With HSE06 hybrid DFT, we obtain for S_{O} (4-fold site) in Ba2LaTaO6 in #12 (4.17% S-doped) a lattice parameter a of 10.66 angstrom, a unit-cell edge length b of 6.175 angstrom, a c-axis lattice parameter of 6.226 angstrom, a ⟨d_NN⟩ at the dopant site of 2.486 angstrom and a per-atom volume change ΔV/V_0 of 2.366 %.